Task: estimate the PBEsol result for HfNb2O7 (hafnium niobium oxide) in Pa-3 (at 6 GPa).
Answer: volume 15.4 Å³ per atom

Task: estimate the PBEsol result for Mg4LaSi3 in P4/mmm.
Answer: energy of formation -0.34 eV per atom

Task: estimate the HSE06 result for Ba2MgIn3 intermetallic in Cm (-0.75% biaxial strain in the (001) plane).
Answer: density of states within about 0.2 eV of the Fermi level 0.410 states/eV per atom, energy relative to the unstrained cell 0.850 meV/atom and mean in-plane stress, positive in tension -0.561 GPa

Q: What does HSE06 give for Ti3NbMoAl intermetallic in I4/mmm?
A: The energy of formation is -0.14 eV per atom.

Q: What does PBEsol give for Nb2WCN2 in Amm2 (+4.5% shear strain between [010] and [001]) (remark: without LO-TO splitting)?
A: The top optical phonon is 639 cm⁻¹.

Task: estimate the PBEsol result for MgPd3Cu2 intermetallic in P-3m1 (remark: without LO-TO splitting).
Answer: top optical phonon 311 cm⁻¹

Q: What does PBEsol give for Gd3RbK2S6 (gadolinium rubidium potassium sulfide) in C2/m?
A: The mean distance from the K site to its 6 nearest neighbours is 3.206 Å.

Task: estimate the r²SCAN result for Ga5PAs4 in R3m.
Answer: volume 22.2 Å³ per atom

Task: estimate the PBEsol result for ScAgSSe in Cm (-3% biaxial strain in the (010) plane) (remark: without LO-TO splitting).
Answer: top optical phonon 313 cm⁻¹

Task: estimate the PBEsol result for Cu2SbTe in Amm2.
Answer: Poisson's ratio (Hill average) 0.316, longitudinal speed of sound in a polycrystal 3.519 km/s, transverse speed of sound in a polycrystal 1.824 km/s and elastic Debye temperature 222.9 K

Q: What does HSE06 give for AlCoB (aluminum cobalt boride) in P4/nmm (remark: doubtful: it includes the strain energy of another functional's geometry)?
A: The energy of formation is -0.11 eV per atom.

Q: What does TASK give for Ge5Si2C in P3m1 (+1.5% uniaxial strain along [11-20], other dimensions held)?
A: The theoretical band gap is 0.00 eV.

Q: What does HSE06 give for RhNi3Zn4 intermetallic in P4/mmm?
A: The volume is 12.2 Å³ per atom.

Task: estimate the r²SCAN result for In4PSb3 in R3m (on the lattice of Ga4PSb3) (remark: without LO-TO splitting).
Answer: top optical phonon 365 cm⁻¹

Q: What does PET-OMat-S (machine-learned potential) give for Cu2AuIn intermetallic in P4/mmm?
A: The elastic constant C44 is 48.56 GPa, the Poisson's ratio (Hill average) is 0.375, the longitudinal speed of sound in a polycrystal is 3.579 km/s, the transverse speed of sound in a polycrystal is 1.598 km/s and the elastic Debye temperature is 214.0 K.

Task: estimate the HISS result for Zr2Ge (zirconium germanide) in I4/mcm.
Answer: volume 19.8 Å³ per atom